Simulation summary

[rev-vdW-DF2] atomic O on Cp-precovered Ru(0001) (1.3 Cp/nm²), in-plane cell area 1.59 nm² (remark: this method missed its lab check on clean surfaces): formation energy relative to H2O(g) and H2(g) = -0.61 eV
[rev-vdW-DF2] chain-C6 adsorbed on Si-terminated C54-TiSi2(111), chain-C6: a chain of bare carbon atoms (remark: this method missed its lab check; the surface itself rearranges): formation energy relative to CH4(g) and H2(g) = 9.79 eV
[rev-vdW-DF2] AlHF adsorbed on Rh(111) (remark: this method missed its lab check; a bond is so stretched that an adsorbate may be little more than its pieces): E_form (ref. Al(s), HF(g)) = -3.56 eV
[HSE06 (relaxed in HSE06)] Cl interstitial defect in amorphous Ga2O3, vs. ½Cl2, Fermi level set to the CB edge, relaxed site structure for q = -1: twofold-coordinated chloride, r(Cl–Ga) = 2.30 Å and 2.56 Å (remark: a learned potential made the glass; not checked against measurements; one site in one model): E^f (q = -1) = -0.87 eV
[HSE06] amorphous indium gallium oxide (In:Ga = 1:2 in atomic ratio) with interstitial hydrogen, mean over sites, EF = E_CBM, vs. ½H2 (remark: a learned potential made the glass; not checked against measurements; some of its traps are shallow in r2SCAN, and may ionise in a larger cell): E^f (q = -1) = 0.63 eV
[HSE06] substitutional F at the O site in low-density amorphous InGaZnO4 (ρ = 5.24 g/cm³), Fermi energy at the conduction band edge, ½F2 and ½O2 reference states, O site formerly bound to Ga (1.82 Å), Zn (1.90 Å), In (2.11 Å) (remark: a learned potential made the glass; not checked against measurements; one site in one model; in a larger cell the conduction band may take its electrons): E^f (q = -1) = -0.11 eV
[RPBE//rev-vdW-DF2] surface-bound AlClF on aluminum-terminated RuAl(100) (remark: the same calculation in rev-vdW-DF2 missed its lab check): formation energy relative to Al(s), HCl(g), HF(g) and H2(g) = -2.84 eV
[r2SCAN] near-interface O vacancy in Al2O3/Si(001), 4.3 Å into the amorphous Al2O3 from interface 1, the upper (001) face of Si against Al2O3, at a site bonded to 3 Al, Fermi level at the VBM of Si, against O2 molecules (remark: one site in one model; includes a wider rearrangement of the stack; not converged with the cell's size; a lower structure may be missing; not checked against measurements): defect formation energy E_f for q = +2 = 4.24 eV
[rev-vdW-DF2] SiH2Cl adsorbed on the Mo(110) surface (remark: this method missed its lab check; some starts fell apart, so it may be short-lived): energy of formation from SiH4(g), HCl(g) and H2(g) = -2.97 eV
[HSE06] an interstitial N2 molecule in amorphous In-Zn oxide (In:Zn = 1:2), at a site beside a void where it rests at charge 0 as an N2 molecule, with N bonded to Zn at 2.07 Å, and N bonded to In at 2.62 Å, Fermi level at the conduction band minimum, against N2 gas (remark: a learned potential made the glass; not checked against measurements; without dispersion; one site in one model): E^f (q = 0) = 1.49 eV
[r²SCAN+rVV10//rev-vdW-DF2] SiICH3 adsorbed on the Si-terminated (112) surface of tetragonal WSi2 (remark: the same calculation in rev-vdW-DF2 missed its lab check): formation energy relative to CH4(g), SiH4(g), HI(g) and H2(g) = -1.60 eV
[HSE06] amorphous indium gallium oxide (In:Ga = 1:1 in atomic ratio) with interstitial oxygen, site that forms a peroxide in charge state 0, with one O bonded to Ga at 2.00 Å and In at 2.16 Å and the other to In at 2.22, 2.34 and 2.53 Å, EF at the CBM, relative to ½O2 (remark: a learned potential made the glass; not checked against measurements, and a related check on crystals missed; one site in one model): E^f (q = 0) = 1.08 eV, E^f (q = -2) = -0.74 eV
[r2SCAN] Cl_i in a-In-Ga-Zn-O (In:Ga:Zn = 2:1:1), vs. ½Cl2, Fermi level set to the CB edge, relaxed site structure for q = -1: twofold-coordinated chloride, r(Cl–In) = 2.58 Å and 2.65 Å (remark: a learned potential made the glass; not checked against measurements; one site in one model): E^f (q = -1) = -1.80 eV
[HSE06] Cl_O in amorphous In-Ga-Zn-O (In:Ga:Zn = 1:2:1), at an O site originally bonded to Ga at 1.84 Å, Zn at 1.88 Å, Ga at 1.88 Å, Fermi level at the conduction band minimum, against ½Cl2 and ½O2 (remark: a learned potential made the glass; not checked against measurements; one site in one model; may include the glass's own relaxation; the ion has left its site, so it's more like an interstitial near a neutral vacancy; includes a lasting rearrangement of the glass): E^f (q = -1) = 4.02 eV
[HISS] self-trapped holes (a peroxide at charge +2) in amorphous In-Ga-Zn oxide (In:Ga:Zn = 3:1:1), on atoms within a few Å of an O site at the top of the valence band, originally bonded to Ga at 1.83 Å, Zn at 2.03 Å, In at 2.10 Å, Fermi level at the conduction band minimum, against the perfect film (remark: a learned potential made the glass; not checked against measurements, and a related check on crystals missed; a single hole may be bound too weakly; one site in one model): E^f (q = +1) = 2.14 eV
[r²SCAN+rVV10//rev-vdW-DF2] Al(CH3)2ClI adsorbed on Al-terminated Al3Ti(110) (remark: the same calculation in rev-vdW-DF2 missed its lab check): energy of formation from Al(s), CH4(g), HCl(g), HI(g) and H2(g) = -2.47 eV
[HISS] N vacancy near the interface of Al0.25Ga0.75N strained in-plane to the GaN(0001) lattice, 6.2 Å into the GaN from interface 2, the N face, (000-1), of GaN against Al0.25Ga0.75N, at a site bonded to 4 Ga, Fermi level at the VBM of GaN, against N2 molecules (remark: one site in one model; not checked against measurements): defect formation energy E_f for q = +3 = -0.65 eV, defect formation energy E_f for q = +2 = 0.25 eV, defect formation energy E_f for q = +1 = 1.10 eV, defect formation energy E_f for q = 0 = 4.71 eV, defect formation energy E_f for q = -1 = 8.38 eV
[optB88-vdW//rev-vdW-DF2] SiHOH adsorbed on the W(110) surface (remark: the same calculation in rev-vdW-DF2 missed its lab check): energy of formation from H2O(g), SiH4(g) and H2(g) = -2.64 eV
[HSE06] amorphous indium gallium oxide (In:Ga = 1:5 in atomic ratio) with interstitial oxygen, at a site where it rests at charge 0 as a peroxide ion, with O bonded to Ga at 1.96 Å, Ga at 1.98 Å, and O bonded to In at 2.06 Å, In at 2.26 Å, Fermi level at the conduction band minimum, against ½O2 (remark: a learned potential made the glass; not checked against measurements, and a related check on crystals missed; one site in one model): E^f (q = 0) = 1.11 eV, E^f (q = -2) = -1.68 eV
[RPBE//rev-vdW-DF2] SiCl3/MoSi2(10-11) (hexagonal phase, Si termination) (remark: the same calculation in rev-vdW-DF2 missed its lab check): energy of formation from HCl(g), SiH4(g) and H2(g) = -1.99 eV
[r2SCAN] interstitial H near the interface of amorphous SiO2 on amorphous InGaZnO4, 0.9 Å into the amorphous InGaZnO4 from interface 1, bonded to 1 O at charge +1, bonded to 2 Ga at charge -1, Fermi level at the VBM of amorphous InGaZnO4, against H2 molecules (remark: one site in one model; not checked against measurements): defect formation energy E_f for q = +1 = -2.33 eV, defect formation energy E_f for q = 0 = 2.31 eV, defect formation energy E_f for q = -1 = 3.15 eV
[r2SCAN] substitutional N on the O site in amorphous Ga-Zn-O (Ga:Zn = 5:1), O site, originally CN = 3 with r(O–Ga) = 1.85, 1.85, 1.89 Å, EC − EF = 0, w.r.t. ½N2 and ½O2 (remark: a learned potential made the glass; not checked against measurements, and a related check on crystals missed; a single hole may be bound too weakly; one site in one model): E^f (q = 0) = 4.66 eV
[rev-vdW-DF2] Nb(N(CH3)2)2 adsorbed on Si-terminated NbSi2(10-12) (remark: this method missed its lab check): formation energy relative to Nb(s), CH4(g), NH3(g) and H2(g) = 1.42 eV
[HSE06] amorphous gallium zinc oxide (Ga:Zn = 1:1 in atomic ratio) with interstitial fluorine, fluoride site at q = -1, bond lengths F–Zn 1.96 and 2.22 Å, F–Ga 1.98 Å, EF at the CBM, referenced to ½F2 (remark: a learned potential made the glass; not checked against measurements; one site in one model): E^f (q = -1) = -3.18 eV
[HISS] H interstitial near the interface between HfO2/SiO2 and Si0.75Ge0.25(001) strained to Si, 1.6 Å into the amorphous SiO2 from interface 1, the upper (001) face of Si0.75Ge0.25 against SiO2, bonded to 1 O at charge +1, bonded to 1 Si at charge -1, Fermi level at the VBM of Si0.75Ge0.25, against H2 molecules (remark: one site in one model; a lower state of another sort isn't counted; not checked against measurements): defect formation energy E_f for q = 0 = 2.40 eV
[optB88-vdW//rev-vdW-DF2] BBB adsorbed on the Ir(111) surface (remark: the same calculation in rev-vdW-DF2 missed its lab check): formation energy relative to BH3(g) and H2(g) = -3.63 eV
[optB88-vdW//rev-vdW-DF2] SiIN(C(CH3)(NCH3))(CH3) adsorbed on Sc/Si-terminated ScSi(010) (axes c < a < b) (remark: the same calculation in rev-vdW-DF2 missed its lab check; the program warned about an electronic state; some starts fell apart, so it may be short-lived): ΔE_form against gas-phase CH4, NH3, SiH4, HI and H2 = 0.76 eV
[r²SCAN+rVV10//rev-vdW-DF2] CH2CN adsorbed on Co/Si-terminated CoSi(100) (remark: the same calculation in rev-vdW-DF2 missed its lab check; the slab's lower magnetic state isn't used): energy of formation from CH4(g), NH3(g) and H2(g) = 3.19 eV
[RPBE//rev-vdW-DF2] CCN adsorbed on Si-terminated NiSi2(111) (remark: the same calculation in rev-vdW-DF2 missed its lab check): energy of formation from CH4(g), NH3(g) and H2(g) = 5.30 eV
[rev-vdW-DF2] NH on Al-terminated gamma-TiAl(110) (remark: this method missed its lab check): formation energy relative to NH3(g) and H2(g) = -1.08 eV
[r²SCAN+rVV10//rev-vdW-DF2] OH adsorbed on the Si-terminated CoSi2(111) surface precovered with 16.1 Si atoms/nm², in-plane cell area 1.12 nm² (remark: the same calculation in rev-vdW-DF2 missed its lab check on clean surfaces): formation energy relative to H2O(g) and H2(g) = -1.22 eV, shift in adsorption energy vs. the clean surface (positive if weaker) = -0.39 eV
[HISS] interstitial N2 molecule in In2O3 (amorphous), site next to a void, relaxing at q = 0 to an N2 molecule with one N–In bond of 2.60 Å and no metal bond on the other N, Fermi level at the CBM, referenced to gas-phase N2 (remark: a learned potential made the glass; not checked against measurements; without dispersion; one site in one model): E^f (q = 0) = 1.65 eV